Computed values

1. AgF, two-dimensional structure, -1% biaxial strain in its plane: LAK calculated E_gap 0.47 eV
2. monoclinic PtSn2Se6 (space group C2/m): rev-vdW-DF2 formation enthalpy -0.37 eV per atom
3. LaPdInGa2 (space group Imm2), +1.5% biaxial strain in the (100) plane: vdW-DF-C09 density of states N(E) averaged over approximately EF ± 0.2 eV 0.501 states/eV per atom
4. tetragonal Zn5Pd4Rh (space group P4/mmm): MACE-MPA-0 (machine-learned potential) V/N 14.3 A^3/atom
5. monoclinic Cd3Ag2Au4 (space group C2/m): PET-OMAD-S (machine-learned potential) formation enthalpy -0.10 eV per atom
6. orthorhombic Li2O (space group Pnma): DFT-HSE06 calculated E_gap 7.48 eV; vs experimental value: Li2O (Fm-3m): band gap 8.0 eV (single crystal)
7. trigonal AlGa2N3 (space group P3m1), +1% biaxial strain in the (0001) plane: DFT-HSE06 perpendicular strain ε⊥ along the (0001) normal -0.523 %
8. UO2F2 (space group R-3m): HSE06+D3(BJ) calculated lowest direct band-gap energy E_dir 4.995 eV, harmonic average of the effective mass of holes over crystal directions 4.438 m_0
9. tetragonal HgLiCsTe2 (space group I-4m2): DFT-r2SCAN harmonic average of the effective mass of holes over crystal directions 0.369 m_0, shear modulus (VRH average) 11.35 GPa, modulus of elasticity (Hill average) 28.56 GPa, C11 43.96 GPa, C12 6.89 GPa
10. Cu6BiSn (space group P-6m2): DFT-r2SCAN incompressibility 102 GPa
11. tetragonal CdGaFe6 (space group P4/mmm), on the lattice of Fe6GaIn: PET-OMat-S (machine-learned potential) shear modulus (VRH average) 50.97 GPa, modulus of elasticity (Hill average) 134.9 GPa, C11 155.7 GPa, C12 115.5 GPa, C13 113.9 GPa, C33 150.2 GPa
12. trigonal WTaN2 (space group P-3m1), on the lattice of TaNbN2: DFT-PBEsol density of states N(E) averaged over approximately EF ± 0.4 eV 0.373 states/eV per atom